Computed values

According to PBEsol, Ag substituting for Cu (next to 3 Au, 5 In and 6 Ni) in Ni5AuCu2In4 (space group P3m1) (1 in 6) has a mean density of states in a window of roughly ±0.4 eV centred on E_F of 0.517 states/eV per atom.
At the r2SCAN level, Co4Pt3Ni(010) surface (space group Immm) (thickness t = 3.7 Å) shows a mean density of states in a window of roughly ±0.2 eV centred on E_F of 0.756 states/eV per atom, a spin polarisation in the vicinity of the Fermi level of -65.28 % and a largest single-site spin moment (m_max) of 2.244 Bohr magnetons.